Ir-site Cu at the commensurate IrAl(110)/TaN(0001) heterointerface, with TaN in the WC structure type and Ta-terminated, lowest-energy site, one solute atom per 1.14 nm², 9:16 surface unit cell match, twist angle 5.9°, TaN strain -0.4% and -4.2% / r2SCAN (remark: an idealized interface, with no sites tried inside the TaN) / distance between the copper solute and its closest aluminum neighbor: 2.47 Å / distance between the copper solute and its closest tantalum neighbor: 2.71 Å / distance between the copper solute and its closest iridium neighbor: 2.98 Å / Cu solute Voronoi volume: 14.0 Å^3
zinc-blende ZnSe (space group F-43m), interstitial Pd / G0W0@r2SCAN + r2SCAN relaxation energies (remark: a lower state may be missing; less sure for a partly filled d or f shell; a charge may not be stable; the host's gap may be too narrow; not converged with the cell's size; not checked against measurements) / (+2/+1) double donor level above the valence band: 0.10 eV
amorphous 1:4:1 indium-gallium-zinc oxide, Zn atom (bonded to 5 O; 3.92 Å from the defect) at an O vacancy holding one H (charge -1; as H on metal; the missing O was bonded to 3 Ga; nearest metals Ga at 1.6 Å, Ga at 1.7 Å, Ga at 2.1 Å, Ga at 3.4 Å and Ga at 3.5 Å) / HSE06 on r2SCAN geometries (remark: such values missed their lab check; a learned potential made the glass; metals trap two of the electrons, and in HSE06 such forms are almost never as stable as charge +1) / ⁶⁷Zn C_Q: 14.7 MHz
amorphous Ga-Zn-O with Ga:Zn = 1:1, Ga atom (bonded to 5 O; 3.95 Å from the defect) at an O vacancy holding one H (charge +1; as H on metal; the missing O was bonded to 1 Ga and 3 Zn; nearest metals Zn at 1.9 Å, Zn at 1.9 Å, Ga at 2.0 Å, Zn at 2.4 Å and Zn at 3.7 Å) / HSE06 on r2SCAN geometries (remark: such values missed their lab check; a learned potential made the glass) / quadrupole interaction constant C_Q of the ⁷¹Ga nucleus: 21.4 MHz
copper (space group Fm-3m), ordered Ca-for-Cu substitution (1 per 16 Cu sites), neutral Cu15Ca cell of space group Im-3m, uniaxial tension along [110], other stress components relaxed / r2SCAN / transverse strain perpendicular to the loading direction and to [001] at 7.5% tensile strain: 1.7 % / transverse strain perpendicular to the loading direction and to [001] at 10% tensile strain: 2.9 %
ZB gallium(III) arsenide, point defect Se_As, in the q = +1 charge state / r2SCAN (remark: such values missed their lab check, which had only other elements; one k-point can split like atoms by about 0.3 eV) / initial-state chemical shift of the Ga 2p binding energy with respect to the defect-free host, averaged over 4 atoms located 2.6 Å from the center of the defect: 0.61 eV
CCHCHCCHC adsorbed on the (110) facet of tetragonal-phase MoSi2 terminated by molybdenum and silicon / optB88-vdW//rev-vdW-DF2 (remark: the same calculation in rev-vdW-DF2 missed its lab check) / E_f (vs. CH4(g), H2(g)): 6.27 eV
Si vacancy with added H near the interface of nitrided SiO2 on 4H-SiC(11-20), interface 1, depth 2.2 Å on the 4H-SiC side / HSE06 (remark: one site in one model; the passivant doesn't stay bonded at the defect; the defect moves or rebonds away from this site; its rebonding leaves an atom further out short of a bond; its depth differs with its charge) / total spin magnetisation in charge state +3: 0.00 μB / H–N bond length, the shortest bond of the H atom, in charge state +3: 1.037 Å / partial charge of the hydrogen atom from intrinsic atomic orbitals, charge state +3: 0.32 e
amorphous 3:1:1 indium-gallium-zinc oxide, O atom (bonded to 2 In, 1 Ga and 1 Zn at 1.95 to 2.22 Å), pristine, quenched model 8 / r2SCAN (remark: such values missed their lab check; a learned potential made the glass) / ¹⁷O quadrupole coupling C_Q (eQV_zz/h): -2.41 MHz / quadrupolar asymmetry: 0.28
a-SiO2 surface, OH coverage 4.1 nm⁻², reaction O-H* + O-SiHMe2* → (O)2SiMe2* + H2 (later ligand exchange; following O-H* + SiH2Me2 → O-SiHMe2* + H2; the grafted Si is bonded to one O of the surface), cell cross-section 1.45 nm² parallel to the surface / transition-state theory on RPBE//r2SCAN+rVV10 (remark: r2SCAN+rVV10 missed its lab check on barriers; one patch of a glass that a learned potential made) / log10 of the rate coefficient for crossing the barrier, in s⁻¹, at 100 °C: -10.7 / log10 of the rate coefficient for crossing the barrier, in s⁻¹, at 200 °C: -6.1 / log10 of the rate coefficient for crossing the barrier, in s⁻¹, at 300 °C: -3.1 / log10 of the rate coefficient for crossing the barrier, in s⁻¹, at 400 °C: -1.0
6-layer WSe2 film with layer sequence AbA CaC AbA BcB AbA BcB, stacking notation starts at the bottom, capitals mark anions / optB86b-vdW (remark: not checked against measurements) / mean electrostatic potential at the atomic positions in layer 2 referenced to that in layer 1 (bottom layer counted first): 57.3 mV / mean electrostatic potential at the atomic positions in layer 3 referenced to that in layer 2 (bottom layer counted first): -49.4 mV / mean electrostatic potential at the atomic positions in layer 4 referenced to that in layer 3 (bottom layer counted first): -48.8 mV / mean electrostatic potential at the atomic positions in layer 5 referenced to that in layer 4 (bottom layer counted first): 47.6 mV / mean electrostatic potential at the atomic positions in layer 6 referenced to that in layer 5 (bottom layer counted first): -57.3 mV
gaseous C6F6, name: hexafluorobenzene / binary-encounter-Bethe (BEB) theory on G0W0 levels//ωB97X-D3(BJ) (remark: this method missed its lab check) / peak electron-impact total ionization cross section (TICS): 16.3 Å²